Simulation summary

pristine Au(111), ordered monolayer of the phosphonic acid C4H11O3P (R-PO(OH)2 → RPO3H* + ½ H2, R = butyl), packing density 3.43 molecules/nm², 1 per supercell; rev-vdW-DF2 (remark: this kind of calculation missed its lab check; without the herringbone reconstruction); monolayer thickness (from the uncoated surface's top atom to the molecules', not counting H) 6.0 Å